Simulation summary

crystal & system & theory & remark & forward barrier E$_a$,fwd, referenced to the adsorbed reactant [eV] \\
\hline
reaction Cu(P(CH3)3)(Cp)* → Cu(P(CH3)3)* + (Cp)* on Al-terminated θ-CuAl2(001) precovered with 6.6 CH3 per nm² & cell cross-section 1.83 nm^2 & r2SCAN+rVV10//rev-vdW-DF2 & the same calculation in rev-vdW-DF2 missed its lab check on clean surfaces' barriers; the surface itself rearranges; the saddle has no imaginary mode on a rigid slab; the layer rearranges into a higher form than its reference, and a lower one may exist & 0.12 \\
the reaction AlH3(N(CH3)3)* → AlH3* + N(CH3)3* on Al/Sc-terminated Al3Sc(111) precovered with 6.9 Cl per nm² & 1.16 nm² cell & r2SCAN+rVV10//rev-vdW-DF2 & the same calculation in rev-vdW-DF2 missed its lab check on clean surfaces' barriers; an adsorbed state may be short-lived; it may split as it lands; only an estimate, as no saddle converged & 0.83 \\